{"compound": "monoclinic Bi1 La6 Se5", "space_group": "C2/m, monoclinic", "system": "substitutional S on the Se site (S_Se) (site 1 of 3), 1 in 15", "method": "DFT (LDA)", "density of states within about 0.4 eV of the Fermi level [states/eV per atom]": 0.495}
{"compound": "hexagonal C2 Hf3 Si1", "space_group": "P6_3/mmc, hexagonal", "system": "neutral missing Si atom (v_Si), 36-atom cell", "method": "DFT-PBEsol", "density of states within about 0.4 eV of the Fermi level [states/eV per atom]": 0.280}
{"compound": "Sc3ZrPd12", "space_group": "P4/mmm", "system": "neutral Pd vacancy (site 4 of 5), 32-atom cell", "method": "vdW-DF3-opt1", "density of states within about 0.4 eV of the Fermi level [states/eV per atom]": 0.514}
{"compound": "BaCaPtAl", "space_group": "R3m", "method": "MS-B86bl", "density of states within about 0.4 eV of the Fermi level [states/eV per atom]": 0.879}